## ordered NiGe0.5Si0.5 (space group Pmc21, orthorhombic), +1.5% equibiaxial strain in (001)
PBE+rVV10L results
N(E) within ~0.2 eV of EF: 0.316 states/eV per atom
strain energy: 3.975 meV atom⁻¹
mean in-plane normal stress in the tension-positive convention: 3.474 GPa

## PtSnTe4 (space group P2/m, monoclinic)
LDA (VWN) results
N(E) within ~0.2 eV of EF: 0.424 states/eV per atom

## Ru2W (space group Fd-3m, cubic), with the lattice vectors of TaRu2
RPBE results
N(E) within ~0.2 eV of EF: 1.399 states/eV per atom

## cubic Laves phase Mo2Zr, +1.6% strain applied along the [110] axis
r2SCAN results
N(E) within ~0.2 eV of EF: 0.516 states/eV per atom
strain energy: 2.483 meV atom⁻¹
uniaxial stress (tension positive): 2.741 GPa

## Ti2GaAl (space group Cmmm)
PBE results
N(E) within ~0.2 eV of EF: 0.857 states/eV per atom
avg. Fermi velocity vF: 3.224 10⁵ m/s
Voigt–Reuss–Hill shear modulus: 70.94 GPa
Hill Young's modulus EH: 176.8 GPa
ν_VRH: 0.246
polycrystalline longitudinal sound velocity: 6.487 km/s

## Pd2LaGe2 (space group I4/mmm, tetragonal), +3% strain applied along the [100] axis
PBE results
N(E) within ~0.2 eV of EF: 0.547 states/eV per atom
strain energy: 5.532 meV atom⁻¹
uniaxial stress (tension positive): 3.132 GPa

## MoWTaP3 (space group P3m1, trigonal), uniaxial strain ∥ [0001]: +4.5%, transverse dimensions constant
PBEsol results
remark: doubtful: the k-mesh, or the interpolation on it, may be too coarse
N(E) within ~0.2 eV of EF: 0.448 states/eV per atom

## CuAl (space group P-1, triclinic)
r2SCAN results
N(E) within ~0.2 eV of EF: 0.201 states/eV per atom